Computed values

DFT (PBEsol) run on Mn at the Σ = 9 (221)[1-10] symmetric tilt grain boundary in fcc Cu, on Cu sites, solute coverage 2.61 atoms/nm² finished: magnetic moment of the Mn solute = 3.69 Bohr magnetons
DFT-LDA run on Mn substituting for Al at the Σ5 (310)[001] symmetric tilt grain boundary in CsCl-type NiAl, 1.29 solute atoms per nm² finished: magnetic moment of the Mn solute = 3.46 Bohr magnetons
r2SCAN meta-GGA run on Mn at the Σ3 (112)[1-10] symmetric tilt grain boundary (coherent twin) in bcc Mo, on Mo sites, solute coverage 1.37 atoms/nm² (remark: the functionals differ on the solute's moment) finished: magnetic moment of the Mn solute = 3.32 Bohr magnetons